LaCoN3 [C2/m], (001) surface by r²SCAN+rVV10 (remark: about 1.4 eV less on a face of like energy) -> semilocal electron affinity 4.06 eV, semilocal ionisation energy 4.72 eV
tetragonal KAlTe2 (110) surface [I4/mcm] by r²SCAN+rVV10 (remark: about 2.3 eV more on a face of like energy) -> semilocal electron affinity 1.18 eV, semilocal ionisation energy 3.27 eV
tetragonal BiOS (101) surface [I4/mmm] by r²SCAN+rVV10 (remark: about 1.1 eV more on a face of like energy) -> semilocal electron affinity 3.64 eV, semilocal ionisation energy 4.24 eV
tetragonal potassium tetraperoxotantalate (101) surface [I-42m] by r²SCAN+rVV10 -> semilocal electron affinity 0.46 eV, semilocal ionisation energy 4.43 eV